When trigonal ordered GaSe0.5S0.5 (space group P-3m1) is calculated with r²SCAN+rVV10, the total magnetic moment per atom is 0.00 μB per atom.
When triclinic Na1 O6 Pa1 Sr1 Zr1 (space group P-1) is calculated with r2SCAN, the total magnetic moment per atom is 0.00 μB per atom.
We ran r2SCAN on monoclinic Ir1 Si1 (space group P21/c) and found that its total magnetic moment per atom is 0.00 μB per atom.
We ran r²SCAN+rVV10 on Cr2ZrTe4 (space group P31m) and found that its total magnetic moment per atom is 0.00 μB per atom.
When monoclinic Ca2P2O7·H2O (space group P21/c) is calculated with r2SCAN, the total magnetic moment per atom is 0.00 μB per atom.
When K2Ca6As (space group P-3m1) is calculated with r²SCAN+rVV10, the total magnetic moment per atom is 0.05 μB per atom.
When monoclinic Ba1 C1 La47 Ni15 (space group Cm) is calculated with r2SCAN (remark: the magnetic order is undecided), the total magnetic moment per atom is 0.02 μB per atom.
When orthorhombic As3 Ba1 Fe1 Rh3 (space group Cmme) is calculated with r2SCAN, the total magnetic moment per atom is 0.00 μB per atom.
In the lab, Fe1 Nd1 Si1 (P4/nmm) shows a saturation moment per atom of 0.467 μB (PbFCl type). We ran r²SCAN+rVV10 on tetragonal Fe1 Nd1 Si1 (space group P4/nmm) (remark: 4f moments left out) and found that its total magnetic moment per atom is 0.00 μB per atom.
We ran r2SCAN on monoclinic Gd1 S3 Si1 (space group P21/c) (remark: the magnetic order is undecided) and found that its total magnetic moment per atom is 0.00 μB per atom.
We ran r²SCAN+rVV10 on Ta3MoS8 (space group P63/mmc) (remark: the magnetic order is undecided) and found that its total magnetic moment per atom is 0.08 μB per atom.
When monoclinic Ce3 La6 N10 (space group Cm) is calculated with r2SCAN, the total magnetic moment per atom is 0.00 μB per atom.
When LaPdGa (space group Pnma) is calculated with r2SCAN, the total magnetic moment per atom is 0.00 μB per atom.
When VCrB3 (space group Cmcm) is calculated with r2SCAN, the total magnetic moment per atom is 0.00 μB per atom.
We ran r2SCAN on rhombohedral Ba3 Lu4 O9 (space group R3) and found that its total magnetic moment per atom is 0.00 μB per atom.
We ran r²SCAN+rVV10 on tetragonal Hg1 O1 S1 (space group I-4) and found that its total magnetic moment per atom is 0.00 μB per atom.
When trigonal C3 N1 Ta3 Zr2 (space group P3m1) is calculated with r2SCAN, the total magnetic moment per atom is 0.00 μB per atom.
When tetragonal Ba2 Ge1 N2 (space group P42/mbc) is calculated with r2SCAN, the total magnetic moment per atom is 0.00 μB per atom.
We ran r2SCAN on Zr3CN2 (space group P63/mmc) and found that its total magnetic moment per atom is 0.00 μB per atom.
When Cs3SiF7 (space group P4/mbm) is calculated with r2SCAN, the total magnetic moment per atom is 0.00 μB per atom.
When chalcopyrite AuInTe2 is calculated with r²SCAN+rVV10, the total magnetic moment per atom is 0.00 μB per atom.
When triclinic F6 O2 Ru1 V1 (space group P1) is calculated with r²SCAN+rVV10, the total magnetic moment per atom is 0.00 μB per atom.
When monoclinic Hf11 N15 (space group C2/m) is calculated with r2SCAN, the total magnetic moment per atom is 0.00 μB per atom.
We ran r2SCAN on orthorhombic As3 Cs20 F8 Re1 S16 (space group Amm2) (remark: the magnetic order is undecided) and found that its total magnetic moment per atom is 0.04 μB per atom.
When monoclinic Bi2 O9 Sr4 (space group P21/c) is calculated with r2SCAN, the total magnetic moment per atom is 0.00 μB per atom.
We ran r2SCAN on rhombohedral B4 C1 Zr3 (space group R-3m) and found that its total magnetic moment per atom is 0.00 μB per atom.
When triclinic Ca15 Ir8 Na1 O48 Ta8 (space group P1) is calculated with r2SCAN (remark: the magnetic order is undecided), the total magnetic moment per atom is 0.01 μB per atom.
We ran r2SCAN on Rb2PdPt (space group P21/m) and found that its total magnetic moment per atom is 0.00 μB per atom.
When orthorhombic ordered Cs0.5Rb0.5Te (space group Pmc21) is calculated with r²SCAN+rVV10, the total magnetic moment per atom is 0.00 μB per atom.
We ran r2SCAN on orthorhombic SrBi4Ti4O15 and found that its total magnetic moment per atom is 0.00 μB per atom.
We ran r2SCAN on tetragonal Al4 As6 Mg1 Si1 (space group I-42d) and found that its total magnetic moment per atom is 0.00 μB per atom.
We ran r²SCANh on monoclinic F32 H1 K15 N16 O16 (space group Cm) and found that its total magnetic moment per atom is 0.00 μB per atom.